Simulation summary

formula  symmetry  system  method  remark  result
Bi4O4IBr3  Pm, #6  -  DFT (PBEsol)  doubtful  directionally averaged hole effective mass (harmonic mean) 1.093 mₑ
MgCd2ZnSe4  I-4, #82  -  DFT (PBEsol)  -  directionally averaged hole effective mass (harmonic mean) 0.256 mₑ; isotropic shear modulus μ (Hill approximation) 17.74 GPa; Young's modulus (Voigt–Reuss–Hill average) 47.92 GPa; stiffness matrix element C11 67.39 GPa; stiffness matrix element C12 46.65 GPa; stiffness matrix element C13 46.50 GPa
Sn2BiSb3Te8  Pm, #6  freestanding sheet, thickness of 2 layers  rev-vdW-DF2  -  directionally averaged hole effective mass (harmonic mean) 0.371 mₑ
Sn2TiSiO8  Immm, #71  -  DFT (PBE)  -  directionally averaged hole effective mass (harmonic mean) 1.633 mₑ; isotropic shear modulus μ (Hill approximation) 103.1 GPa; Young's modulus (Voigt–Reuss–Hill average) 263.8 GPa; frequency of the highest optical mode at Γ in the computed cell 778.1 cm-1; mixing enthalpy with respect to Cmmm SnSiO4 and Cmmm SnTiO4 15.51 meV atom⁻¹; Voigt-Reuss-Hill Poisson ratio ν_VRH 0.280
SnGe2SiO8  Pmmn  -  DFT (PBEsol)  -  directionally averaged hole effective mass (harmonic mean) 1.333 mₑ
InGaS2  R3m, #160  -  PBE+D3(BJ)  -  directionally averaged hole effective mass (harmonic mean) 0.308 mₑ
BiSbSTe2  R3m, #160  -  r2SCAN+rVV10  -  directionally averaged hole effective mass (harmonic mean) 0.175 mₑ
Ag6NbVO8  C2, #5  -  PW91  -  directionally averaged hole effective mass (harmonic mean) 1.484 mₑ; mixing enthalpy with respect to C2/c Ag3VO4 and C2/c Ag3NbO4 0.512 meV atom⁻¹